First-principles data

We ran DFT-r2SCAN on the scandium sulfide Sc4S5 (I4/m, #87) and found that its density is 3.24 g/cm^3, its crystal binding energy relative to isolated atoms is 5.63 eV atom⁻¹ and its DOS at the Fermi level is 0.374 per eV per atom. When TiMo5 intermetallic (C2/m, #12) is calculated with DFT-r2SCAN, the density is 9.36 g/cm^3, the decomposition energy (negative if stable) is 2 meV/atom, the crystal binding energy relative to isolated atoms is 5.59 eV atom⁻¹ and the DOS at the Fermi level is 0.53 per eV per atom. We ran r²SCAN+rVV10 on SiSe (Cmc21, #36) and found that its density is 3.64 g/cm^3, its decomposition energy (negative if stable) is 47 meV/atom and its crystal binding energy relative to isolated atoms is 4.09 eV atom⁻¹. We ran r²SCAN+U on the barium neodymium iron oxide Ba2Nd2Fe4O11 (Cmmm, #65) and found that its density is 6.57 g/cm^3 and its decomposition energy (negative if stable) is 2 meV/atom. When the zirconium iron silicide ZrFe2Si2 (I4/mmm, #139) is calculated with DFT-r2SCAN, the density is 6.03 g/cm^3, the decomposition energy (negative if stable) is -15 meV/atom, the crystal binding energy relative to isolated atoms is 5.43 eV atom⁻¹ and the DOS at the Fermi level is 0.26 per eV per atom. We ran DFT-PBEsol on TiTaN (Pmn21) and found that its density is 10.76 g/cm^3, its decomposition energy (negative if stable) is 36 meV/atom and its DOS at the Fermi level is 0.30 per eV per atom. We ran DFT-r2SCAN on the cobalt oxide Co5O8 (C2/m, #12) and found that its density is 5.68 g/cm^3, its decomposition energy (negative if stable) is 73 meV/atom, its crystal binding energy relative to isolated atoms is 4.77 eV atom⁻¹ and its DOS at the Fermi level is 0.24 per eV per atom. We ran DFT-r2SCAN on wurtzite LiCl and found that its density is 1.72 g/cm^3, its decomposition energy (negative if stable) is -2016 meV/atom and its crystal binding energy relative to isolated atoms is 3.51 eV atom⁻¹. Measurements on LiCl (Fm-3m) find a cohesive energy of 164.8 kcal/mol. Measurements on LiCl (rock-salt, Fm-3m) find a density of 2.07 g/cm³. When the zirconium vanadium silicide Zr2V3Si4 (Pnma, #62) (treated as non-magnetic) is calculated with DFT-r2SCAN, the density is 5.55 g/cm^3, the crystal binding energy relative to isolated atoms is 5.71 eV atom⁻¹ and the DOS at the Fermi level is 0.52 per eV per atom. We ran r²SCAN+rVV10 on Ag2S2O7 (P-1, #2) and found that its density is 4.75 g/cm^3, its decomposition energy (negative if stable) is -52 meV/atom and its crystal binding energy relative to isolated atoms is 4.07 eV atom⁻¹. When Rb2GeTe5 (I4/mcm, #140) is calculated with r²SCAN+rVV10, the density is 5.11 g/cm^3, the decomposition energy (negative if stable) is 0 meV/atom and the crystal binding energy relative to isolated atoms is 2.85 eV atom⁻¹. When LiTa3O8 (C2/c) is calculated with DFT-r2SCAN, the density is 8.18 g/cm^3, the decomposition energy (negative if stable) is -10 meV/atom and the crystal binding energy relative to isolated atoms is 7.05 eV atom⁻¹. When the iridium beryllium tin arsenide IrBe15Sn16As32 (P1, #1) is calculated with DFT-r2SCAN, the density is 5.36 g/cm^3, the decomposition energy (negative if stable) is 42 meV/atom, the crystal binding energy relative to isolated atoms is 3.47 eV atom⁻¹ and the DOS at the Fermi level is 0.04 per eV per atom. When C5H8O5N2 (P-1, #2) is calculated with r²SCAN+rVV10, the density is 1.75 g/cm^3, the decomposition energy (negative if stable) is 107 meV/atom and the crystal binding energy relative to isolated atoms is 4.74 eV atom⁻¹. When the praseodymium nickel antimonide Pr5NiSb2 (Pbam, #55) is calculated with r²SCAN+rVV10, the density is 7.04 g/cm^3, the decomposition energy (negative if stable) is -12 meV/atom and the DOS at the Fermi level is 0.64 per eV per atom. When GaLaTeO6 (P-31c, #163) is calculated with r²SCAN+rVV10, the density is 6.01 g/cm^3, the decomposition energy (negative if stable) is -24 meV/atom and the crystal binding energy relative to isolated atoms is 5.28 eV atom⁻¹. When SrTiSi2O7 (Cmcm) is calculated with DFT-r2SCAN, the density is 3.68 g/cm^3, the decomposition energy (negative if stable) is 13 meV/atom and the crystal binding energy relative to isolated atoms is 6.46 eV atom⁻¹. When ScSeS (P-1, #2) is calculated with DFT-r2SCAN, the density is 4.02 g/cm^3, the decomposition energy (negative if stable) is 67 meV/atom and the crystal binding energy relative to isolated atoms is 4.87 eV atom⁻¹. When the titanium vanadium nitride Ti15VN16 (Im-3m, #229) is calculated with DFT-r2SCAN, the density is 5.45 g/cm^3, the decomposition energy (negative if stable) is 5 meV/atom, the crystal binding energy relative to isolated atoms is 6.64 eV atom⁻¹ and the DOS at the Fermi level is 0.40 per eV per atom. We ran r²SCAN+U on the strontium bismuth vanadium oxide Sr2BiV3O11 (P-1, #2) and found that its density is 4.82 g/cm^3 and its decomposition energy (negative if stable) is -2 meV/atom. We ran DFT-r2SCAN on BaPtZn intermetallic (P63/mmc, #194) and found that its density is 8.45 g/cm^3, its decomposition energy (negative if stable) is -41 meV/atom, its crystal binding energy relative to isolated atoms is 3.80 eV atom⁻¹ and its DOS at the Fermi level is 0.39 per eV per atom. When Pb3O2Br2 (Pnma, #62) is calculated with DFT-r2SCAN, the density is 7.36 g/cm^3, the decomposition energy (negative if stable) is -21 meV/atom and the crystal binding energy relative to isolated atoms is 3.64 eV atom⁻¹. We ran DFT-r2SCAN on GdIrIn intermetallic (P-62m, #189) and found that its density is 11.92 g/cm^3, its decomposition energy (negative if stable) is -11 meV/atom, its crystal binding energy relative to isolated atoms is 5.27 eV atom⁻¹ and its DOS at the Fermi level is 0.65 per eV per atom. We ran r²SCAN+rVV10 on GaAgTeSe (I212121, #24) and found that its density is 5.85 g/cm^3, its decomposition energy (negative if stable) is 14 meV/atom and its crystal binding energy relative to isolated atoms is 3.23 eV atom⁻¹. We ran DFT-r2SCAN on ThUCu4Si4 (P4/mmm) and found that its density is 8.55 g/cm^3, its decomposition energy (negative if stable) is 0 meV/atom, its crystal binding energy relative to isolated atoms is 5.08 eV atom⁻¹ and its DOS at the Fermi level is 0.34 per eV per atom. When LuAu2 intermetallic (I4/mmm, #139) is calculated with DFT-r2SCAN, the density is 15.91 g/cm^3, the decomposition energy (negative if stable) is -104 meV/atom, the crystal binding energy relative to isolated atoms is 4.64 eV atom⁻¹ and the DOS at the Fermi level is 0.31 per eV per atom. We ran r²SCAN+rVV10 on LiGeSbSe3 (P3m1, #156) and found that its density is 5.31 g/cm^3, its decomposition energy (negative if stable) is 47 meV/atom and its crystal binding energy relative to isolated atoms is 3.28 eV atom⁻¹. We ran DFT-r2SCAN on MgNa4Ge2Se6 (C2, #5) and found that its density is 3.89 g/cm^3, its decomposition energy (negative if stable) is -8 meV/atom and its crystal binding energy relative to isolated atoms is 3.28 eV atom⁻¹. When ErPdAl intermetallic (Pnma, #62) is calculated with DFT-r2SCAN, the density is 8.65 g/cm^3, the decomposition energy (negative if stable) is -50 meV/atom and the DOS at the Fermi level is 0.40 per eV per atom. We ran r²SCAN+rVV10 on La3HfBi5 intermetallic (P63/mcm, #193) and found that its density is 10.04 g/cm^3, its decomposition energy (negative if stable) is -50 meV/atom, its crystal binding energy relative to isolated atoms is 4.56 eV atom⁻¹ and its DOS at the Fermi level is 0.34 per eV per atom. We ran r²SCAN+rVV10 on Ca8Ga2Al intermetallic (C2/m, #12) and found that its density is 2.38 g/cm^3, its decomposition energy (negative if stable) is 6 meV/atom, its crystal binding energy relative to isolated atoms is 2.79 eV atom⁻¹ and its DOS at the Fermi level is 0.28 per eV per atom. When stannite InZn2CuS4 is calculated with DFT-r2SCAN, the density is 4.46 g/cm^3, the decomposition energy (negative if stable) is 5 meV/atom and the crystal binding energy relative to isolated atoms is 3.44 eV atom⁻¹.